First-principles data

detailed balance with unit sticking on optB88-vdW//rev-vdW-DF2 predicts that AlH2F adsorbed on Al-terminated RuAl(100) (remark: the same calculation in rev-vdW-DF2 missed its lab check on binding energies) has a log10 of the desorption rate constant in s⁻¹ (200 °C) of -6.9, a log10 of the desorption rate constant in s⁻¹ (300 °C) of -2.7 and a log10 of the desorption rate constant in s⁻¹ (400 °C) of 0.3.
detailed balance with unit sticking on rev-vdW-DF2 gives surface-bound HCl on aluminum-terminated Al$_3$Ti(110) (remark: this method missed its lab check on binding energies) a log10 of the desorption rate constant in s⁻¹ (200 °C) of 11.3, a log10 of the desorption rate constant in s⁻¹ (300 °C) of 11.6 and a log10 of the desorption rate constant in s⁻¹ (400 °C) of 11.8.
detailed balance with unit sticking on RPBE//rev-vdW-DF2 predicts that atomic iodine adsorbed on tungsten (110) (remark: the same calculation in rev-vdW-DF2 missed its lab check on binding energies) has a log10 of the desorption rate constant in s⁻¹ (200 °C) of -17.4, a log10 of the desorption rate constant in s⁻¹ (300 °C) of -11.9 and a log10 of the desorption rate constant in s⁻¹ (400 °C) of -8.1.
detailed balance with unit sticking on optB88-vdW//rev-vdW-DF2 gives cyclo-CH$_2$CH$_2$CH$_2$CH$_2$CHCH adsorbed on Mo(321) (remark: the same calculation in rev-vdW-DF2 missed its lab check on binding energies) a log10 of the desorption rate constant in s⁻¹ (200 °C) of -2.0, a log10 of the desorption rate constant in s⁻¹ (300 °C) of 1.4 and a log10 of the desorption rate constant in s⁻¹ (400 °C) of 3.7.
detailed balance with unit sticking on rev-vdW-DF2 predicts that N$_2$ on the Si-terminated IrSi(011) surface (axes b < a < c) (remark: this method missed its lab check on binding energies) has a log10 of the desorption rate constant in s⁻¹ (200 °C) of 12.2, a log10 of the desorption rate constant in s⁻¹ (300 °C) of 12.3 and a log10 of the desorption rate constant in s⁻¹ (400 °C) of 12.3.
detailed balance with unit sticking on optB88-vdW//rev-vdW-DF2 predicts that Al(CH3)F2 adsorbed on Al/Co-terminated CoAl(110) (remark: the same calculation in rev-vdW-DF2 missed its lab check on binding energies; some starts fell apart, so it may be short-lived) has a log10 of the desorption rate constant in s⁻¹ (200 °C) of -0.4, a log10 of the desorption rate constant in s⁻¹ (300 °C) of 2.7 and a log10 of the desorption rate constant in s⁻¹ (400 °C) of 4.9.
detailed balance with unit sticking on r²SCAN+rVV10//rev-vdW-DF2 predicts that Ti(CH3)Cl3 adsorbed on Si-terminated C49-TiSi2(021) (axes a < c < b) (remark: the same calculation in rev-vdW-DF2 missed its lab check on binding energies) has a log10 of the desorption rate constant in s⁻¹ (200 °C) of 11.8, a log10 of the desorption rate constant in s⁻¹ (300 °C) of 12.4 and a log10 of the desorption rate constant in s⁻¹ (400 °C) of 12.9.
detailed balance with unit sticking on RPBE//rev-vdW-DF2 gives CH2CHCCH adsorbed on Rh(211) (remark: the same calculation in rev-vdW-DF2 missed its lab check on binding energies) a log10 of the desorption rate constant in s⁻¹ (200 °C) of -6.6, a log10 of the desorption rate constant in s⁻¹ (300 °C) of -2.1 and a log10 of the desorption rate constant in s⁻¹ (400 °C) of 1.1.